DFT results

Task: estimate the r2SCAN+rVV10 result for a C atom (bonded to 3 C and Y; one of 3 alike) of intact adsorbed Y(EtCp)3 on hydroxylated α-cristobalite SiO2(101) (single silanols, 4.9 OH/nm²) (coverage 0.61 per nm²).
Answer: shortest C–C bond 1.41 angstrom, largest bonded C–C distance 1.50 angstrom, bond length d(C-Y) 2.88 angstrom and vertical position with respect to the top non-H surface atom prior to adsorption 2.9 angstrom

Q: What does r2SCAN+rVV10 give for a C atom (bonded to 2 C and F) of intact adsorbed hexafluorobutadiene on hydroxylated monoclinic ZrO2(-111), with 4.5 bridging OH per nm² (coverage 0.75 per nm²)?
A: The shortest C–C bond is 1.33 angstrom, the largest bonded C–C distance is 1.44 angstrom, the bond length d(C-F) is 1.39 angstrom and the vertical position with respect to the top non-H surface atom prior to adsorption is 1.6 angstrom.